Calculated properties

Ti3Se4 (C2/m), (010) surface, 5.2 Å film; PBEsol; D(E) averaged from about 0.2 eV below to about 0.2 eV above E_F 0.786 states/eV per atom
Ti8Ta (I4/mmm), (100) surface, 8.7 Å film; MS-PBEl; D(E) averaged from about 0.2 eV below to about 0.2 eV above E_F 1.422 states/eV per atom
La3N2S (P-3m1), (11-20) surface, 5.7 Å film; optB88-vdW; D(E) averaged from about 0.2 eV below to about 0.2 eV above E_F 0.534 states/eV per atom
Cu3Ag (P4/nmm), (100) surface, 5.5 Å film; r2SCAN; D(E) averaged from about 0.2 eV below to about 0.2 eV above E_F 0.320 states/eV per atom
ZnScY2 (P4mm), (110) surface, 9.7 Å film; r2SCAN; D(E) averaged from about 0.2 eV below to about 0.2 eV above E_F 1.399 states/eV per atom
Ti2Al (Pnma), (100) surface, 10.2 Å film; LDA; D(E) averaged from about 0.2 eV below to about 0.2 eV above E_F 1.208 states/eV per atom
Cu2Co (P2/m), (001) surface, 18.5 Å film; optB88-vdW; D(E) averaged from about 0.2 eV below to about 0.2 eV above E_F 0.963 states/eV per atom; spin polarization P close to the Fermi level -65.34 %; largest atomic spin magnetic moment 1.555 μB
SrBa2Ge6 (Immm), (100) surface, 9.3 Å film; r2SCAN; D(E) averaged from about 0.2 eV below to about 0.2 eV above E_F 0.328 states/eV per atom